r2SCAN meta-GGA predicts that the (1 0 1) facet of Ag<sub>6</sub>Al in No. 139 (8.7 Å slab) has a surface energy of 1.08 J/m2.

r2SCAN meta-GGA gives the Sn<sub>Al</sub> defect in Al<sub>2</sub>Pd<sub>5</sub>Y in No. 69 (1 in every 8 substituted) (remark: doubtful: a label or description may not fit the structure that was computed) a lattice constant a of 5.861 Å and a lattice constant b of 5.865 Å.

rev-vdW-DF2 gives the (1 0 0) facet of GeNi<sub>3</sub> in No. 139 (5.4 Å slab) a work function of 5.01 eV.

PET-MAD-S 1.6 (machine-learned potential) predicts that the (1 1 0) facet of Al<sub>2</sub>RhTa in No. 123 (8.3 Å slab) has a surface energy of 2.12 J/m2.

r2SCAN meta-GGA gives the (1 0 0) facet of CGe<sub>3</sub>Si<sub>4</sub> in No. 121 (10.5 Å slab) a calculated smallest direct gap of 0.305 eV.

GAM predicts that the Au<sub>Cu</sub> defect in AgCuSc<sub>4</sub> in No. 123 (1 in every 4 substituted) (remark: doubtful: it includes the strain energy of another functional's geometry) has a substitution energy of -0.61 eV.

HSE06 hybrid DFT predicts that CuInTe2 in I-42d has a calculated widest gap near the Fermi level of 0.976 eV and a calculated gap between filled and empty levels of 0.976 eV. When it is measured, the band gap is 0.95 eV (chalcopyrite, 298 K).

r²SCAN+SOC predicts that the (1 0 1) facet of Ta<sub>5</sub>W<sub>4</sub>Zn in No. 123 (9.5 Å slab) (remark: doubtful: it includes the strain energy of another functional's geometry) has a surface energy of 3.44 J/m2.